First-principles data

crystal & symmetry & case & functional & remark & result \\
\hline
cubic titanium orthosilicate & #216 & - & optB88-vdW & doubtful & hole mass (harmonic mean over directions) 1.624 m_e \\
rhombohedral ZnMgGe$_{2}$O$_{6}$ & #146 & +2.4% uniaxial strain along [11-20] & mBJ & - & mean electron mass 0.37 electron masses \\